Simulation summary

gas-phase dissociative ionization e⁻ + IrMeF → IrMe⁺ + F + 2 e⁻ | ωB97M-V//ωB97X-D3(BJ) (remark: not checked against measurements; a ground state's spin is unsure) | thermochemical threshold at 0 K: 12.37 eV
dissociative (e,2e) reaction of gas-phase BrF yielding Br⁺ and atomic F | CCSD(T)//ωB97X-D3(BJ) (remark: not checked against measurements) | thermochemical threshold at 0 K: 14.17 eV
gas-phase dissociative electron attachment e⁻ + AsH2(OtBu) → AsH2⁻ + OtBu | CCSD(T)//ωB97X-D3(BJ) (remark: not checked against measurements) | thermochemical threshold at 0 K: 1.65 eV
gas-phase ion-pair formation e⁻ + BH(NEt2) → B(NEt2)⁺ + H⁻ + e⁻ | PBE0-D3(BJ)//ωB97X-D3(BJ) (remark: not checked against measurements) | thermochemical threshold at 0 K: 10.16 eV
dissociative ionization of gas-phase GeFBr2 by electron impact to give GeFBr⁺ + Br + 2e⁻ | r2SCAN-D4//ωB97X-D3(BJ) (remark: not checked against measurements) | thermochemical threshold at 0 K: 11.81 eV
gas-phase ion-pair formation e⁻ + CuH(hfac) → CuH⁺ + hfac⁻ + e⁻, hfac: hexafluoroacetylacetonato | B2GP-PLYP-D3(BJ)//ωB97X-D3(BJ) (remark: not checked against measurements) | thermochemical threshold at 0 K: 8.21 eV
dissociative electron ionisation of an isolated WO2(OH) molecule giving neutral WO(OH), O⁺ and 2 outgoing electrons | PBE0-D3(BJ)//ωB97X-D3(BJ) (remark: not checked against measurements) | thermochemical threshold at 0 K: 20.87 eV
dissociative ionization of gas-phase RuI4 by electron impact to give RuI3⁺ + I + 2e⁻ | CCSD(T)//ωB97X-D3(BJ) (remark: not checked against measurements; includes a large, rough spin-orbit shift; a ground state's spin is unsure) | thermochemical threshold at 0 K: 10.14 eV
the gas-phase ion-pair formation e⁻ + HfCp2F2 → HfCp2F⁺ + F⁻ + e⁻ | PBE0-D3(BJ)//ωB97X-D3(BJ) (remark: not checked against measurements) | thermochemical threshold at 0 K: 8.67 eV
gas-phase negative-ion formation process ZrF + e⁻ → F⁻ + Zr | B2GP-PLYP-D3(BJ)//ωB97X-D3(BJ) (remark: not checked against measurements; a ground state's spin is unsure; spin-contaminated; an atom's spin-orbit lowering may be too small) | thermochemical threshold at 0 K: 2.95 eV
gas-phase dissociative ionization e⁻ + ZnCl(OiPr) → Zn(OiPr) + Cl⁺ + 2 e⁻ | PBE0-D3(BJ)//ωB97X-D3(BJ) (remark: not checked against measurements) | thermochemical threshold at 0 K: 17.39 eV
dissociative ionization of gas-phase SnH2(NH2)2 by electron impact to give SnH(NH2)2⁺ + H + 2e⁻ | CCSD(T)//ωB97X-D3(BJ) (remark: not checked against measurements) | thermochemical threshold at 0 K: 9.71 eV
neutral loss of C2H4 on electron ionization of gaseous HfF4(C2H4) (products: HfF4⁺ + C2H4 + 2 e⁻) | B2GP-PLYP-D3(BJ)//ωB97X-D3(BJ) (remark: not checked against measurements) | thermochemical threshold at 0 K: 14.63 eV
the gas-phase dissociative ionization e⁻ + ReH2 → ReH + H⁺ + 2 e⁻ | CCSD(T)//ωB97X-D3(BJ) (remark: not checked against measurements; a ground state's spin is unsure) | thermochemical threshold at 0 K: 16.20 eV
the gas-phase ion-pair formation e⁻ + ZnCl(NEt2) → ZnCl⁻ + NEt2⁺ (rearranged) + e⁻ | B2GP-PLYP-D3(BJ)//ωB97X-D3(BJ) (remark: not checked against measurements) | thermochemical threshold at 0 K: 5.96 eV
gas-phase dissociative ionization e⁻ + CrMe2 → CrMe⁺ + CH3 + 2 e⁻ | CCSD(T)//ωB97X-D3(BJ) (remark: not checked against measurements) | thermochemical threshold at 0 K: 9.36 eV